Calculated properties

When intermetallic ScTiPtGa (P4mm) is calculated with OFR2, the volume per atom is 16.4 Å^3/atom.
In experiments on unstrained HfO2 (monoclinic, P21/c), the band gap is 5.7 eV. When monoclinic hafnium(IV) oxide (P2_1/c) (-1.2% strain applied along the [100] axis) is calculated with HSE06, the theoretical band gap Eg is 5.69 eV.